{"formula": "β-silicon nitride", "case": "Ge–O complex (Ge_Si–O_i), charge -1, spin 1/2, about C1 symmetry, nucleus: N with 2 Si at 1.71 to 1.78 Å and 1 Ge at 1.82 Å, 2.17 Å from the atom with the most spin", "xc": "r2SCAN on HSE06 geometries", "remark": "this charge is never the stable one; in a test radical the isotropic part was over 25% off the all-electron value", "a_iso(¹⁴N) [MHz]": 13.8, "¹⁴N dipolar HFCC A_dip (A∥ = A_iso + 2A_dip) [MHz]": 12.9}